Computed values

HSE06 on r2SCAN geometries predicts that a Ga atom (bonded to 4 O; 2.96 Å from the defect) at an O vacancy (charge +2; the missing O was bonded to 2 In and 2 Ga; nearest metals Ga at 2.0 Å, Ga at 2.3 Å, In at 2.5 Å, In at 2.5 Å and Ga at 3.0 Å) in amorphous phase of InGaZnO4 (3 K/ps quench) (remark: such values missed their lab check; a learned potential made the glass) has a nuclear quadrupole coupling constant C_Q of ⁷¹Ga of 16.2 MHz. HSE06 on r2SCAN geometries predicts that a Ga atom (bonded to 5 O; 3.79 Å from the defect) at an O vacancy holding one H (charge -1; as H on metal; the missing O was bonded to 3 Ga; nearest metals Ga at 1.6 Å, Ga at 1.9 Å, Ga at 2.4 Å, Ga at 3.2 Å and Ga at 3.5 Å) in Ga2O3 (amorphous) (remark: such values missed their lab check; a learned potential made the glass; metals trap two of the electrons, and in HSE06 such forms are almost never as stable as charge +1) has a nuclear quadrupole coupling constant C_Q of ⁷¹Ga of 29.6 MHz. LAK on r2SCAN geometries predicts that a Ga atom (bonded to 4 O; 3.48 Å from the defect) at interstitial H (charge +1; as a hydroxyl; nearest metals Ga at 2.3 Å, Zn at 2.4 Å, Zn at 2.7 Å, Zn at 2.7 Å and Ga at 3.2 Å) in a-InGaZnO (In:Ga:Zn = 1:3:2) (remark: such values missed their lab check; a learned potential made the glass; the sign means little, as η is near 1) has a nuclear quadrupole coupling constant C_Q of ⁷¹Ga of -20.5 MHz. r²SCAN gives a Ga atom (bonded to 4 O; 3.34 Å from the defect) at interstitial H (charge -1; as a hydroxyl; nearest metals Ga at 2.4 Å, In at 2.5 Å, Ga at 3.0 Å, In at 3.3 Å and Ga at 3.3 Å) in a-InGaZnO (In:Ga:Zn = 1:2:1) (remark: such values missed their lab check; a learned potential made the glass; metals trap two of the electrons, and in HSE06 such forms are almost never as stable as charge +1; includes a lasting rearrangement of the glass) a nuclear quadrupole coupling constant C_Q of ⁷¹Ga of 14.5 MHz and a ηQ of 0.44. LAK on r2SCAN geometries predicts that a Ga atom (bonded to 4 O; 3.93 Å from the defect) at an O vacancy (charge +2; the missing O was bonded to 2 In and 1 Ga; nearest metals In at 2.2 Å, In at 2.2 Å, Ga at 2.3 Å, Ga at 3.5 Å and Ga at 3.5 Å) in amorphous In-Ga-O with In:Ga = 1:1 (remark: such values missed their lab check; a learned potential made the glass; the sign means little, as η is near 1) has a nuclear quadrupole coupling constant C_Q of ⁷¹Ga of 6.2 MHz. HSE06 on r2SCAN geometries gives a Ga atom (bonded to 5 O; 3.93 Å from the defect) at an O vacancy (charge 0; the missing O was bonded to 2 In, 1 Ga and 1 Zn; nearest metals Zn at 1.4 Å, In at 2.3 Å, In at 2.4 Å, Ga at 2.4 Å and Zn at 3.5 Å) in amorphous In-Ga-Zn oxide (In:Ga:Zn = 2:1:1) (remark: such values missed their lab check; a learned potential made the glass; it may ionize in a larger cell) a nuclear quadrupole coupling constant C_Q of ⁷¹Ga of 13.5 MHz. HSE06 on r2SCAN geometries gives a Ga atom (bonded to 5 O; 2.47 Å from the defect) at interstitial H (charge -1; as a hydroxyl; nearest metals Zn at 2.4 Å, Ga at 2.5 Å, Zn at 3.0 Å, In at 3.2 Å and Ga at 3.3 Å) in amorphous In-Ga-Zn oxide (In:Ga:Zn = 4:2:3) (remark: such values missed their lab check; a learned potential made the glass; it may ionize in a larger cell; metals trap two of the electrons, and in HSE06 such forms are almost never as stable as charge +1; includes a lasting rearrangement of the glass) a nuclear quadrupole coupling constant C_Q of ⁷¹Ga of 8.5 MHz.